[r²SCAN+rVV10] single boron atom on the (110) face of copper (remark: the adatom is metastable, as it's lower once it enters or rearranges the surface): d_min(adatom–Cu) at the lowest-energy adsorption site = 1.98 Å, vertical distance above the outermost atom of the clean surface, at the minimum-energy site = 0.59 Å, net Bader charge at the lowest-energy adsorption site = -0.28 e, adatom local spin magnetic moment, magnitude, by Hirshfeld analysis at the energetically most favorable site = 0.00 μ_B
[r²SCAN+rVV10] lone Cu adatom on a single pseudomorphic Cu layer supported on Pt(111) (remark: the program warned about an electronic state; the added element's arrangement is assumed): d_min(adatom–Cu) at the lowest-energy adsorption site = 2.34 Å, vertical distance above the outermost atom of the clean surface, at the minimum-energy site = 1.62 Å, net Bader charge at the lowest-energy adsorption site = -0.03 e, adatom local spin magnetic moment, magnitude, by Hirshfeld analysis at the energetically most favorable site = 0.00 μ_B